Computed values

r²SCAN+rVV10 gives ZnC4N4H2S6 [Pbcn] a magnitude of the H quadrupole coupling constant of 0.209 MHz and a highest ν_NQR(H) of 0.166 MHz.
r2SCAN gives Sc5TiAl3 [P63/mcm] a magnitude of the Al quadrupole coupling constant of 3.20 MHz and a highest ν_NQR(Al) of 0.892 MHz.
r²SCAN+rVV10 gives C6H9N3S3 [P63/m] a magnitude of the S quadrupole coupling constant of 34.1 MHz and a highest ν_NQR(S) of 19.3 MHz.
r²SCAN+rVV10 predicts that barium uranium copper arsenide (BaUCuAs3) [Cmcm] has a magnitude of the Cu quadrupole coupling constant of 4.11 MHz and a highest ν_NQR(Cu) of 2.34 MHz.
r2SCAN predicts that calcium hafnium nitride (CaHf2N3) [P63/mmc] has a magnitude of the Hf quadrupole coupling constant of 350 MHz and a highest ν_NQR(Hf) of 74.9 MHz.
r²SCAN+rVV10 predicts that cesium cadmium hafnium sulfide (Cs2CdHfS4) [Fddd] has a magnitude of the S quadrupole coupling constant of 11.8 MHz and a highest ν_NQR(S) of 5.91 MHz.
r2SCAN gives zirconium manganese aluminum germanide (Zr3MnAl3Ge2) [P-62m] a magnitude of the Mn quadrupole coupling constant of 2.42 MHz, a highest ν_NQR(Mn) of 0.726 MHz, an electric field gradient (EFG) Vzz at aluminum nuclei of -2.58 ×10²¹ V/m², an EFG asymmetry parameter η at the Al site of 0.07, a magnitude of the Al quadrupole coupling constant of 9.13 MHz and a highest ν_NQR(Al) of 2.74 MHz.
r2SCAN predicts that potassium palladium hydride (K2PdH4) [I4/mmm] has a magnitude of the H quadrupole coupling constant of 0.067 MHz and a highest ν_NQR(H) of 0.051 MHz.
r2SCAN gives hafnium titanium gold carbide (HfTi2AuC) [P4/mmm] a magnitude of the Ti quadrupole coupling constant of 75.5 MHz, a highest ν_NQR(Ti) of 16.2 MHz, an electric field gradient (EFG) Vzz at carbon nuclei of 0.17 ×10²¹ V/m² and an EFG asymmetry parameter η at the C site of 0.00.
r2SCAN predicts that MnGa4Al [I4/mcm] has a magnitude of the Ga quadrupole coupling constant of 28.8 MHz, a highest ν_NQR(Ga) of 16.6 MHz, an electric field gradient (EFG) Vzz at aluminum nuclei of -4.20 ×10²¹ V/m², an EFG asymmetry parameter η at the Al site of 0.00, a magnitude of the Al quadrupole coupling constant of 14.9 MHz and a highest ν_NQR(Al) of 4.47 MHz.
r²SCAN+U predicts that chromium technetium fluoride (CrTcF6) [C2/m] has a magnitude of the Tc quadrupole coupling constant of 55.1 MHz and a highest ν_NQR(Tc) of 9.17 MHz.
r²SCAN+rVV10 predicts that C16H12BrNO3 [P-1] has a magnitude of the Br quadrupole coupling constant of 546 MHz and a highest ν_NQR(Br) of 274 MHz.
r2SCAN predicts that intermetallic LaIrGa2Al4 [P4/mmm] has a magnitude of the Ga quadrupole coupling constant of 3.90 MHz, a highest ν_NQR(Ga) of 1.95 MHz, an electric field gradient (EFG) Vzz at aluminum nuclei of 2.73 ×10²¹ V/m², an EFG asymmetry parameter η at the Al site of 0.44, a magnitude of the Al quadrupole coupling constant of 9.68 MHz and a highest ν_NQR(Al) of 2.81 MHz.
r²SCAN+U predicts that Ga-1212 Sr2EuCu2GaO7 has a magnitude of the Cu quadrupole coupling constant of 56.7 MHz, a highest ν_NQR(Cu) of 28.4 MHz, an electric field gradient (EFG) Vzz at gallium nuclei of -9.25 ×10²¹ V/m², an EFG asymmetry parameter η at the Ga site of 0.16, a magnitude of the Ga quadrupole coupling constant of 38.3 MHz and a highest ν_NQR(Ga) of 19.2 MHz.
r2SCAN predicts that scandium ruthenium silicide (ScRu2Si) [P4/mmm] has a magnitude of the Ru quadrupole coupling constant of 54.3 MHz, a highest ν_NQR(Ru) of 16.2 MHz, an electric field gradient (EFG) Vzz at silicon nuclei of 2.70 ×10²¹ V/m² and an EFG asymmetry parameter η at the Si site of 0.00.
r2SCAN gives sodium calcium ruthenium oxide (Na3Ca2RuO6) [C2/m] a magnitude of the Ru quadrupole coupling constant of 20.5 MHz and a highest ν_NQR(Ru) of 6.07 MHz.
r2SCAN gives lanthanum iron aluminum germanide (La2FeAl4Ge2) [I4/mmm] a magnitude of the Ge quadrupole coupling constant of 13.7 MHz and a highest ν_NQR(Ge) of 2.27 MHz.
r2SCAN predicts that La3AgIn3Ge2 [P-62m] has a magnitude of the Ge quadrupole coupling constant of 63.4 MHz and a highest ν_NQR(Ge) of 10.6 MHz.
r2SCAN predicts that MgZnSi2P4 [I-4] has a magnitude of the Zn quadrupole coupling constant of 7.35 MHz, a highest ν_NQR(Zn) of 2.21 MHz, an electric field gradient (EFG) Vzz at phosphorus nuclei of -7.00 ×10²¹ V/m² and an EFG asymmetry parameter η at the P site of 0.70.
r2SCAN predicts that CaNbO4 [P-1] has a magnitude of the Nb quadrupole coupling constant of 47.2 MHz and a highest ν_NQR(Nb) of 7.80 MHz.
r2SCAN predicts that intermetallic Y2ScIn [P21/m] has a magnitude of the In quadrupole coupling constant of 32.4 MHz and a highest ν_NQR(In) of 5.38 MHz.
r²SCAN+rVV10 gives BiCuP2Se6 [R-3] a magnitude of the Cu quadrupole coupling constant of 28.3 MHz and a highest ν_NQR(Cu) of 14.2 MHz.
r²SCAN+rVV10 predicts that sodium mercury indium bromide (Na2HgIn2Br6) [C2/m] has a magnitude of the In quadrupole coupling constant of 282 MHz and a highest ν_NQR(In) of 46.9 MHz.
r2SCAN gives La3Al2Ge2 [Immm] a magnitude of the Ge quadrupole coupling constant of 16.7 MHz and a highest ν_NQR(Ge) of 2.75 MHz.
r²SCAN+rVV10 gives intermetallic Cs2CaYbBi2 [P-4m2] a magnitude of the Ca quadrupole coupling constant of 1.58 MHz, a highest ν_NQR(Ca) of 0.339 MHz, an electric field gradient (EFG) Vzz at bismuth nuclei of 9.21 ×10²¹ V/m², an EFG asymmetry parameter η at the Bi site of 0.02, a magnitude of the Bi quadrupole coupling constant of 94.0 MHz and a highest ν_NQR(Bi) of 15.7 MHz.
r2SCAN predicts that intermetallic Sc2Ni2Sn [Immm] has a magnitude of the Ni quadrupole coupling constant of 24.4 MHz, a highest ν_NQR(Ni) of 12.9 MHz, an electric field gradient (EFG) Vzz at tin nuclei of 9.56 ×10²¹ V/m² and an EFG asymmetry parameter η at the Sn site of 0.40.
r2SCAN gives intermetallic SrZnGaAl2 [I4mm] a magnitude of the Zn quadrupole coupling constant of 5.89 MHz, a highest ν_NQR(Zn) of 1.77 MHz, an electric field gradient (EFG) Vzz at gallium nuclei of -2.59 ×10²¹ V/m², an EFG asymmetry parameter η at the Ga site of 0.00, a magnitude of the Ga quadrupole coupling constant of 10.7 MHz and a highest ν_NQR(Ga) of 5.35 MHz.
r²SCAN+rVV10 predicts that C19H15ClN2O [P-1] has a magnitude of the Cl quadrupole coupling constant of 69.2 MHz and a highest ν_NQR(Cl) of 34.6 MHz.
r²SCAN+U predicts that sodium manganese chromium oxide (Na3MnCr3O8) [R-3m] has a magnitude of the Mn quadrupole coupling constant of 10.7 MHz, a highest ν_NQR(Mn) of 3.18 MHz, an electric field gradient (EFG) Vzz at chromium nuclei of 1.65 ×10²¹ V/m², an EFG asymmetry parameter η at the Cr site of 0.48, a magnitude of the Cr quadrupole coupling constant of 5.98 MHz and a highest ν_NQR(Cr) of 3.10 MHz.
r2SCAN gives Zr2Co2Ag [P4/mbm] a magnitude of the Co quadrupole coupling constant of 28.4 MHz, a highest ν_NQR(Co) of 5.64 MHz, an electric field gradient (EFG) Vzz at silver nuclei of 12.4 ×10²¹ V/m² and an EFG asymmetry parameter η at the Ag site of 0.00.
r²SCAN+rVV10 gives barium bismuth sulfide (Ba2BiS3) [Immm] a magnitude of the Bi quadrupole coupling constant of 641 MHz and a highest ν_NQR(Bi) of 107 MHz.
r²SCAN+U+rVV10 gives Fe(CO3)2 [P-3] a magnitude of the O quadrupole coupling constant of 6.33 MHz and a highest ν_NQR(O) of 1.86 MHz.